DFT results

Formula  Symmetry  Case  Theory  Remark  Result
Mg6Si2N  No. 225  (111) surface plane, 19.5 Å film  HSE  -  work function 3.98 eV
Ti3TaNb2Ru6  P-3m1  -  SevenNet-l3i5 (machine-learned potential)  without LO-TO splitting  highest zone-center phonon frequency 159 cm-1
h-BN  -  nanosheet, 1 layer  rev-vdW-DF2  -  cleavage energy 0.35 J/m2
CoIrHfSc  No. 216  -  PET-OMat-S (machine-learned potential)  -  longitudinal speed of sound in a polycrystal 4.573 km/s; transverse speed of sound in a polycrystal 2.427 km/s; elastic Debye temperature 316.6 K